With r²SCAN+D4+SOC, we obtain for Mg4Cu8Si4S4SbTe11 (space group #8) a computed largest energy gap near the Fermi level of 1.036 eV and a computed energy of the lowest unoccupied state relative to the highest occupied state of 0.000 eV. With GW (G₀W₀@r²SCAN), we obtain for BaMgAsF(100) surface (space group #129) (slab thickness = 8.7 Å) a computed lowest direct band-gap energy E_dir of 2.827 eV. Calculations on aluminum substituting for cobalt (Al_Co) (next to 9 Co and 3 Pd) in CoPd (space group #187) (with 25% aluminum) with HISS (remark: doubtful: the run may have ended in a false, metastable or unconverged electronic or spin state) yield a N(E) within ~0.4 eV of EF of 0.360 states/eV per atom, a near-EF spin polarization of -32.08 %, a total spin magnetic moment of the cell of 6.74 μB and a highest spin moment of any atom of 2.450 μB. With PET-OMat-S (machine-learned potential), we obtain for VMo2C2 (space group R-3m) a volume per atom of 11.1 Å^3/atom.